Simulation summary

## IrV2RuO6 (space group No. 146)
r²SCAN+rVV10 results
density of electronic states g(E) within roughly 0.2 eV on either side of the Fermi level: 0.502 states/eV per atom
DOS spin polarization near EF: 100 %
largest local spin magnetic moment μ_spin: 1.710 μB

## cubic LaTiO3 (space group No. 221)
PW91 results
density of electronic states g(E) within roughly 0.2 eV on either side of the Fermi level: 0.423 states/eV per atom